Calculated properties

Sn2GeSi (P3m1, No. 156), neutral Sn vacancy defect (next to 4 Sn), relative to the pure elements, supercell of 32 atoms / PET-OMat-S (machine-learned potential) / defect formation enthalpy ΔH_f 0.67 eV
Zn2PBr (R3m, No. 160), neutral Zn vacancy defect (3-fold site), relative to the pure elements, supercell of 28 atoms / PBE+D3 / defect formation enthalpy ΔH_f 2.35 eV
AlGa2N3 (Imm2, No. 44), neutral Al vacancy defect, relative to the pure elements, supercell of 30 atoms / DFT (r2SCAN) / defect formation enthalpy ΔH_f 9.40 eV
InGa5P6 (Cm), neutral P vacancy (site 4 of 4), 36-atom cell, from the pure elements / DFT (r2SCAN) (remark: doubtful: it includes the strain energy of another functional's geometry) / defect formation enthalpy ΔH_f 4.01 eV
BeGeAs2 (P3m1), neutral Be vacancy, 36-atom cell, from the pure elements / DFT-PBEsol / defect formation enthalpy ΔH_f 1.85 eV
SiSn (Imm2, No. 44), neutral Si vacancy defect (site 3 of 3), 30-atom supercell, Si-rich conditions / DFT (r2SCAN) / defect formation enthalpy ΔH_f 1.08 eV
TiMoN2 (P3m1, No. 156), neutral Mo vacancy defect (site 1 of 2), relative to the pure elements, supercell of 32 atoms / PET-OMat-S (machine-learned potential) / defect formation enthalpy ΔH_f 2.02 eV
WMoP2Cl2 (P3m1), neutral P vacancy (next to 3 W), 24-atom cell, from the pure elements / PBE+D3(BJ) / defect formation enthalpy ΔH_f 2.76 eV
Cd2Zn3S3Te2 (R3m, No. 160), neutral Te vacancy defect (site 2 of 2), relative to the pure elements, supercell of 30 atoms / r2SCAN+D3(BJ)-ATM (remark: doubtful: it includes the strain energy of another functional's geometry) / defect formation enthalpy ΔH_f 3.35 eV
MoVS4 (P-6m2, No. 187), neutral S vacancy defect (next to 3 V), relative to the pure elements, supercell of 24 atoms / DFT (LDA) (remark: doubtful: it includes the strain energy of another functional's geometry) / defect formation enthalpy ΔH_f 2.08 eV
SiGe (Cm, No. 8), neutral Ge vacancy defect (site 5 of 6), 36-atom supercell, Ge-rich conditions / optB86b-vdW (remark: doubtful: it includes the strain energy of another functional's geometry) / defect formation enthalpy ΔH_f 3.02 eV
AlP (I-4m2, No. 119), neutral interstitial H, -2% biaxial (001) strain, 32-atom supercell, Al-rich conditions / MACE-MPA-0 (machine-learned potential) / defect formation enthalpy ΔH_f 1.59 eV
Cd2SSe (P3m1), neutral Se interstitial, 36-atom cell, from the pure elements / PBE+D3(BJ) (remark: doubtful: it includes the strain energy of another functional's geometry) / defect formation enthalpy ΔH_f 1.31 eV
HfZrS4 (P2/m, No. 10), neutral S self-interstitial, relative to the pure elements, supercell of 24 atoms / optB88-vdW (remark: doubtful: it includes the strain energy of another functional's geometry) / defect formation enthalpy ΔH_f 1.29 eV
MgCaO2 (R-3m, No. 166), neutral O vacancy defect, relative to the pure elements, supercell of 28 atoms / SevenNet-l3i5 (machine-learned potential) / defect formation enthalpy ΔH_f 7.28 eV
Li2Mo6P3Cl3 (Pm), neutral Cl-on-Mo antisite (site 2 of 6), 28-atom cell, from the pure elements / PET-OMat-S+D3(BJ) (machine-learned potential) / defect formation enthalpy ΔH_f 1.21 eV
Hf2CSn MAX phase (P63/mmc), neutral N interstitial, 32-atom cell, from the pure elements / DFT-PBEsol (remark: doubtful) / defect formation enthalpy ΔH_f -0.04 eV
Mn2ZnTe3 (P-3m1, No. 164), neutral Zn vacancy defect, relative to the pure elements, supercell of 24 atoms / DFT-PBE (remark: doubtful: it includes the strain energy of another functional's geometry) / defect formation enthalpy ΔH_f -0.54 eV
SnSiS2Se2 (Pm, No. 6), neutral Se self-interstitial, relative to the pure elements, supercell of 24 atoms / PBE+D3(BJ) / defect formation enthalpy ΔH_f 0.98 eV
Ge3Si3N8 (R3), neutral N vacancy (next to 1 Ge and 2 Si), 28-atom cell, from the pure elements / PET-OMat-S (machine-learned potential) / defect formation enthalpy ΔH_f 3.60 eV
Ba2Li2CS (P-6m2, No. 187), neutral S vacancy defect, relative to the pure elements, supercell of 24 atoms / DFT-PBEsol / defect formation enthalpy ΔH_f 4.58 eV
Mg3HgO4 (Cmmm, No. 65), neutral Hg vacancy defect, relative to the pure elements, supercell of 32 atoms / DFT (r2SCAN) (remark: doubtful: it includes the strain energy of another functional's geometry) / defect formation enthalpy ΔH_f 1.58 eV
SnSi3 (Pmn21, No. 31), neutral Si vacancy defect (next to 4 Si), 32-atom supercell, Sn-rich conditions / DFT (r2SCAN) / defect formation enthalpy ΔH_f 2.22 eV
PbMgSeTe (R3m, No. 160), neutral Mg self-interstitial, relative to the pure elements, supercell of 28 atoms / PET-OMat-S (machine-learned potential) / defect formation enthalpy ΔH_f 0.89 eV
La4Sb3 (I-43d, No. 220), neutral Sb vacancy defect, 28-atom supercell, La-rich conditions / MACE-MPA-0 (machine-learned potential) / defect formation enthalpy ΔH_f 0.84 eV
LaYNb2O8 (C2, No. 5), neutral La self-interstitial, relative to the pure elements, supercell of 24 atoms / SevenNet-0 (machine-learned potential) / defect formation enthalpy ΔH_f 2.89 eV
MgSiO3 (R32, No. 155), neutral Mg antisite on the Si site, relative to the pure elements, supercell of 40 atoms / DFT (r2SCAN) (remark: doubtful: it includes the strain energy of another functional's geometry) / defect formation enthalpy ΔH_f 4.23 eV
Ti2CuAl (Pmmm, No. 47), neutral Al antisite on the Cu site, relative to the pure elements, supercell of 32 atoms / MACE-MPA-0 (machine-learned potential) / defect formation enthalpy ΔH_f -0.81 eV
Bi3Se4 (R-3m, No. 166), neutral Bi antisite on the Se site (3-fold site), 28-atom supercell, Bi-rich conditions / r2SCAN+D3(BJ) / defect formation enthalpy ΔH_f -0.36 eV
AuSb2GaTe5 (P3m1), neutral Te vacancy (site 4 of 5), 36-atom cell, from the pure elements / rVV10 / defect formation enthalpy ΔH_f 1.25 eV
Ge3N4 (I-43d), neutral Ge vacancy, 28-atom cell, N-rich / MACE-MPA-0+D3(BJ) (machine-learned potential) / defect formation enthalpy ΔH_f 7.84 eV
Ta2O5 (Pbam, No. 55), neutral interstitial H, 28-atom supercell, O-rich conditions / SevenNet-l3i5 (machine-learned potential) / defect formation enthalpy ΔH_f 0.50 eV